SnSi3 (space group R3m), (11-20)-oriented surface, slab thickness 4.0 Å, H-passivated
functional: HSEsol
computed min. direct gap: 2.702 eV

Ta2W2GeSi7 (space group Imm2), neutral silicon vacancy (VSi) (site 4 of 7), 24-atom supercell
functional: PBE
average outward breathing displacement of the defect's nearest neighbours: 0.002 Å
maximum atomic displacement in the host lattice: 0.102 Å

rutile VO2 (space group P42/mnm), (100) surface, 9.1 Å film
functional: LDA
density of states N(E) averaged over approximately EF ± 0.2 eV: 0.440 states/eV per atom
spin polarisation near the Fermi level: 79.19 %
maximum atom-resolved spin moment: 1.472 μ_B

In3Ga2P2As3 (space group R3m), (11-20)-oriented surface, 4.1 Å thick film
functional: r²SCAN
computed band-gap energy: 1.97 eV

InGaSe2 (space group P-3m1), 2D sheet, N = 4 layers
functional: PBE+D3(BJ)
average nearest-neighbor distance ⟨dNN⟩: 2.571 Å
distance between the outermost atomic planes: 29.74 Å
mean interlayer spacing ⟨d⟩: 8.169 Å

Hf4S5ClSe2 (space group Cm), near configuration
functional: r²SCAN
remark: doubtful: the moment doesn't fit the electron count, so bands are partly filled on this k-mesh
net magnetic moment of the simulation cell (spin only): 0.667 μ_B
maximum atom-resolved spin moment: 0.044 μ_B

ZnH2O2, neutral oxygen vacancy (VO) in a sheet, 35-atom host supercell, chemical potentials taken from the elemental phases
functional: LDA
remark: doubtful: it includes the strain energy of another functional's geometry
formation energy: 3.89 eV

Ti2CoNiSi8 (space group Cmmm), substitutional manganese impurity at the titanium site (MnTi), 1 in every 4 substituted
functional: PET-OMat-S (machine-learned potential)
ΔE_sub: 1.16 eV